Calculated properties

the gas-phase dissociative electron attachment e⁻ + WOCl4(py) → WOCl4⁻ + pyridine, py: pyridine
functional: PBE0-D3(BJ)//ωB97X-D3(BJ)
remark: not checked against measurements
thermochemical threshold at 0 K: -2.56 eV

the gas-phase dissociative electron attachment e⁻ + LaCl2(NEt2) → LaCl(NEt2) + Cl⁻
functional: B2GP-PLYP-D3(BJ)//ωB97X-D3(BJ)
remark: not checked against measurements
thermochemical threshold at 0 K: 1.82 eV

gas-phase dissociative electron attachment e⁻ + Hf(NMe2)3(OSiH3) → Hf(NMe2)2(OSiH3)⁻ + NMe2
functional: PBE0-D3(BJ)//ωB97X-D3(BJ)
remark: not checked against measurements
thermochemical threshold at 0 K: 3.63 eV

gas-phase dissociative ionization e⁻ + ZnH(NHtBu) → ZnH + NHtBu⁺ (rearranged) + 2 e⁻
functional: CCSD(T)//ωB97X-D3(BJ)
remark: not checked against measurements
thermochemical threshold at 0 K: 8.65 eV

gas-phase dissociative electron attachment e⁻ + VPhCl3 → VPhCl2⁻ + Cl
functional: PBE0-D3(BJ)//ωB97X-D3(BJ)
remark: not checked against measurements
thermochemical threshold at 0 K: 0.94 eV

gas-phase dissociative ionization e⁻ + HfCp(NMe2)3 → HfCp(NMe2)2 + NMe2⁺ (rearranged) + 2 e⁻
functional: r2SCAN-D4//ωB97X-D3(BJ)
remark: not checked against measurements
thermochemical threshold at 0 K: 9.64 eV

gas-phase dissociative ionization e⁻ + Hf(OMe)3(OSiMe3) → Hf(OMe)2(OSiMe3) + OCH3⁺ (rearranged) + 2 e⁻
functional: B2GP-PLYP-D3(BJ)//ωB97X-D3(BJ)
remark: not checked against measurements
thermochemical threshold at 0 K: 12.39 eV

gas-phase dissociative ionization e⁻ + Ni(OH)(dmamp) → Ni(dmamp)⁺ + OH + 2 e⁻, dmamp: 1-dimethylamino-2-methyl-2-propoxo
functional: B2GP-PLYP-D3(BJ)//ωB97X-D3(BJ)
remark: not checked against measurements
thermochemical threshold at 0 K: 10.56 eV

the gas-phase dissociative ionization e⁻ + AsCl2(NiPr2) → AsCl(NiPr2) + Cl⁺ + 2 e⁻
functional: ωB97M-V//ωB97X-D3(BJ)
remark: not checked against measurements
thermochemical threshold at 0 K: 16.33 eV

the gas-phase dissociative ionization e⁻ + AsMe2(OiPr) → AsMe2⁺ + OiPr + 2 e⁻
functional: ωB97M-V//ωB97X-D3(BJ)
remark: not checked against measurements
thermochemical threshold at 0 K: 10.87 eV

gas-phase dissociative electron attachment e⁻ + Sc(OMe)3 → Sc(OMe)2 + OCH3⁻
functional: CCSD(T)//ωB97X-D3(BJ)
remark: not checked against measurements
thermochemical threshold at 0 K: 3.48 eV

the gas-phase dissociative electron attachment e⁻ + In(OH)(Me-amd)2 → In(Me-amd)2⁻ + OH, Me-amd: N,N'-dimethylacetamidinato
functional: B2GP-PLYP-D3(BJ)//ωB97X-D3(BJ)
remark: not checked against measurements
thermochemical threshold at 0 K: 2.52 eV

the gas-phase dissociative electron attachment e⁻ + ScCl3(OMe2) → ScCl2(OMe2)⁻ (as loosely held pieces) + Cl
functional: CCSD(T)//ωB97X-D3(BJ)
remark: not checked against measurements; spin-contaminated
thermochemical threshold at 0 K: 5.17 eV

gas-phase dissociative electron attachment e⁻ + SbCl2(OSiMe3) → SbCl2 + OSiMe3⁻
functional: CCSD(T)//ωB97X-D3(BJ)
remark: not checked against measurements
thermochemical threshold at 0 K: 0.96 eV

gas-phase dissociative electron attachment e⁻ + HiPr-fmd → CH3CHNCHNHCH(CH3)2⁻ + CH3, parent molecule: N,N'-diisopropylformamidine
functional: CCSD(T)//ωB97X-D3(BJ)
remark: not checked against measurements
thermochemical threshold at 0 K: 3.29 eV

gas-phase dissociative electron attachment e⁻ + LaCp2Br → LaCp2 + Br⁻
functional: B2GP-PLYP-D3(BJ)//ωB97X-D3(BJ)
remark: not checked against measurements
thermochemical threshold at 0 K: 1.63 eV

the gas-phase dissociative ionization e⁻ + Pd(OH)(Me-amd) → Pd(Me-amd)⁺ + OH + 2 e⁻, Me-amd: N,N'-dimethylacetamidinato
functional: PBE0-D3(BJ)//ωB97X-D3(BJ)
remark: not checked against measurements
thermochemical threshold at 0 K: 9.47 eV

gas-phase dissociative electron attachment e⁻ + CuCp(N2) → CuCp⁻ + N2
functional: CCSD(T)//ωB97X-D3(BJ)
remark: not checked against measurements; some of this molecule's thresholds have a large triples correction; a structure keeps a stray imaginary mode
thermochemical threshold at 0 K: 0.47 eV

gas-phase ion-pair formation e⁻ + AcOtBu → (CH3)3COC(O)CH2⁺ (rearranged) + H⁻ + e⁻, parent molecule: tert-butyl acetate
functional: CCSD(T)//ωB97X-D3(BJ)
remark: not checked against measurements
thermochemical threshold at 0 K: 11.40 eV

the gas-phase dissociative ionization e⁻ + SiMe2(NMe2) → SiMe2 + NMe2⁺ (rearranged) + 2 e⁻
functional: PBE0-D3(BJ)//ωB97X-D3(BJ)
remark: not checked against measurements
thermochemical threshold at 0 K: 8.85 eV

dissociative electron capture by AsCl2(NiPr2) in the gas phase giving AsCl2 + NiPr2⁻
functional: r2SCAN-D4//ωB97X-D3(BJ)
remark: not checked against measurements
thermochemical threshold at 0 K: 1.63 eV

gas-phase ion-pair formation e⁻ + Cu(nacnac)(SMe2) → Cu(SMe2)⁻ (as loosely held pieces) + nacnac⁺ (rearranged) + e⁻, nacnac: N,N'-dimethyl-2,4-pentanediiminato
functional: B2GP-PLYP-D3(BJ)//ωB97X-D3(BJ)
remark: not checked against measurements; a ground state's spin is unsure
thermochemical threshold at 0 K: 7.81 eV

Cl⁺ + AlCl2(py) + 2 e⁻ channel of gas-phase electron-impact ionization of AlCl3(py), py: pyridine
functional: CCSD(T)//ωB97X-D3(BJ)
remark: not checked against measurements
thermochemical threshold at 0 K: 18.26 eV

gas-phase dissociative electron attachment e⁻ + GaMe2(hmds) → GaMe(hmds)⁻ + CH3, hmds: bis(trimethylsilyl)amido
functional: r2SCAN-D4//ωB97X-D3(BJ)
remark: not checked against measurements
thermochemical threshold at 0 K: 1.49 eV

gas-phase dissociative electron attachment e⁻ + Co(CO)2(NO)(NMe3) → Co(CO)2(NMe3) + NO⁻
functional: r2SCAN-D4//ωB97X-D3(BJ)
remark: not checked against measurements
thermochemical threshold at 0 K: 2.30 eV

gas-phase dissociative electron attachment e⁻ + Ge(OH)(iPr-amd) → Ge(iPr-amd) + OH⁻, iPr-amd: N,N'-diisopropylacetamidinato
functional: B2GP-PLYP-D3(BJ)//ωB97X-D3(BJ)
remark: not checked against measurements
thermochemical threshold at 0 K: 2.38 eV

gas-phase dissociative ionization e⁻ + W(O)Et4 → W(O)Et3⁺ + C2H5 + 2 e⁻
functional: B2GP-PLYP-D3(BJ)//ωB97X-D3(BJ)
remark: not checked against measurements
thermochemical threshold at 0 K: 7.97 eV

NbCl4⁺ + CF3 + 2e⁻ channel in electron ionization of gas-phase Nb(CF3)Cl4
functional: B2GP-PLYP-D3(BJ)//ωB97X-D3(BJ)
remark: not checked against measurements
thermochemical threshold at 0 K: 9.16 eV

gas-phase dissociative electron attachment e⁻ + NbO(OH)(OiPr)2 → NbO(OiPr)2⁻ + OH
functional: PBE0-D3(BJ)//ωB97X-D3(BJ)
remark: not checked against measurements
thermochemical threshold at 0 K: 4.26 eV

gas-phase dissociative ionization e⁻ + MgCp(tBu) → Mg(tBu)⁺ + Cp + 2 e⁻
functional: PBE0-D3(BJ)//ωB97X-D3(BJ)
remark: not checked against measurements
thermochemical threshold at 0 K: 9.68 eV

gas-phase dissociative ionization e⁻ + Rh(NMe2)2 → Rh(NMe2) + NMe2⁺ (rearranged) + 2 e⁻
functional: PBE0-D3(BJ)//ωB97X-D3(BJ)
remark: not checked against measurements
thermochemical threshold at 0 K: 8.49 eV

gas-phase ion-pair formation e⁻ + RhCp(vtms) → RhCp⁻ + SiMe3(vinyl)⁺ + e⁻, vtms: vinyltrimethylsilane
functional: B2GP-PLYP-D3(BJ)//ωB97X-D3(BJ)
remark: not checked against measurements
thermochemical threshold at 0 K: 11.22 eV